Calculations on a Be_{Ge} center in cristobalite-type GeO2 in P4_12_12 (1/8 substitution) with r2SCAN meta-GGA yield a net spin magnetic moment per cell of 2 μB and a maximum local spin moment of 0.442 μB. With DFT (PBEsol), we obtain for Mg substituting for Li in LiO in C2/m (6.25% Mg) a net spin magnetic moment per cell of 1 μB and a maximum local spin moment of 0.419 μB. With DFT (PBEsol), we obtain for a neutral O_{i} center in AcGaF6 in R-3m (cell size N_atoms = 24) a net spin magnetic moment per cell of 2 μB and a maximum local spin moment of 1.457 μB. Calculations on a Co_{Ag} center in LaAgSeTe in P2_1/c (12.5% Co doping) with r2SCAN meta-GGA yield a net spin magnetic moment per cell of 2 μB and a maximum local spin moment of 1.887 μB. Calculations on a S_{O} center (next to 1 P) in serrabrancaite (H2MnPO5) (1/20 substitution) with r2SCAN+rVV10 (remark: not the ground state) yield a net spin magnetic moment per cell of 16 μB and a maximum local spin moment of 3.514 μB. With r2SCAN meta-GGA, we obtain for a Bi_{Zn} center in Ag2ZnI4 in Pmn2_1 (1/4 substitution) a net spin magnetic moment per cell of 1 μB and a maximum local spin moment of 0.441 μB. Calculations on a neutral As vacancy (site 1 of 2) in Ga3NPAs in P3m1 (36-atom cell) with r2SCAN+D3(BJ) (remark: doubtful: the moment doesn't fit the electron count, so bands are partly filled on this k-mesh) yield a net spin magnetic moment per cell of 1.111 μB and a maximum local spin moment of 0.186 μB. Calculations on a Sn_{Al} center (site 4 of 5) in ordered In0.375Al0.625N in Cm (1/10 substitution) with HSE06 hybrid DFT (remark: doubtful) yield a net spin magnetic moment per cell of 0.500 μB and a maximum local spin moment of 0.083 μB. With DFT-LDA, we obtain for a neutral F_{i} center in scheelite-type BaWO4 (cell size N_atoms = 24) a net spin magnetic moment per cell of 1 μB and a maximum local spin moment of 0.560 μB. With r2SCAN meta-GGA, we obtain for an Al_{Zn} center in Zn2TiO4 in Fd-3m (1/8 substitution) a net spin magnetic moment per cell of 1 μB and a maximum local spin moment of 0.355 μB. With DFT (PBEsol), we obtain for a neutral V_{Cd} center (site 2 of 5) in ordered Cd0.875Hg0.125S0.875Se0.125 in Cm (cell size N_atoms = 32) (remark: doubtful) a net spin magnetic moment per cell of 0.324 μB and a maximum local spin moment of 0.061 μB. Calculations on N substituting for O (site 4 of 4) in GdBiO3 in Cm (16.7% N) with DFT (PBEsol) yield a net spin magnetic moment per cell of 15 μB and a maximum local spin moment of 6.843 μB. Calculations on a Fe_{Pd} center in PbPdF4 in I4/mcm (1/4 substitution) with TASK yield a net spin magnetic moment per cell of 4.074 μB and a maximum local spin moment of 3.880 μB. With DFT-LDA, we obtain for a Pb_{Sb} center in CsCaSbCl6 in P312 (25% Pb doping) a net spin magnetic moment per cell of 1 μB and a maximum local spin moment of 0.188 μB. Calculations on a Se_{B} center in low-pressure Mg3BN3 (25% Se doping) with WC (remark: doubtful) yield a net spin magnetic moment per cell of 0.102 μB and a maximum local spin moment of 0.037 μB. With r2SCAN+rVV10, we obtain for a Ru_{Fe} center in ordered K1.5Na0.5FeO4 in P-3m1 (1/6 substitution) a net spin magnetic moment per cell of 12 μB and a maximum local spin moment of 1.348 μB. Calculations on a Pd_{Ta} center in double perovskite Sr2AlTaO6 (1/4 substitution) with DFT (PBEsol) (remark: doubtful: the moment doesn't fit the electron count, so bands are partly filled on this k-mesh) yield a net spin magnetic moment per cell of 0.669 μB and a maximum local spin moment of 0.117 μB. Calculations on a Re_{Cd} center in sphalerite-type CdTe (1/16 substitution) with DD-RSH-CAM (remark: doubtful) yield a net spin magnetic moment per cell of 1 μB and a maximum local spin moment of 0.022 μB. With TM, we obtain for Cd substituting for In (site 1 of 2) in ZnIn2GeO6 in R3 (1 in 8) a net spin magnetic moment per cell of 1 μB and a maximum local spin moment of 0.099 μB. With DFT (PBEsol), we obtain for a S_{O} center (site 1 of 2) in MgMn2SnO6 in R3 (1/24 substitution) a net spin magnetic moment per cell of 32 μB and a maximum local spin moment of 3.697 μB. With DFT-LDA, we obtain for an I_{Te} center (site 1 of 3) in ordered W0.5Mo0.5S0.5Te1.5 in Cm (1/12 substitution) (remark: doubtful) a net spin magnetic moment per cell of 0.041 μB and a maximum local spin moment of 0.015 μB. With r2SCAN meta-GGA, we obtain for a Zn_{Cu} center in AgCuF6 in R-3 (1/4 substitution) (remark: doubtful: two programs disagree under PBEsol) a net spin magnetic moment per cell of 1 μB. With DFT (PBEsol), we obtain for a neutral N vacancy (site 2 of 6) in ScAl5N6 in P3m1 (48-atom cell) a net spin magnetic moment per cell of 1 μB and a maximum local spin moment of 0.101 μB. Calculations on a neutral F_{i} center in RaMn2O3 in C2/m (cell size N_atoms = 36) with vdW-DF2 yield a net spin magnetic moment per cell of 0.999 μB and a maximum local spin moment of 4.222 μB.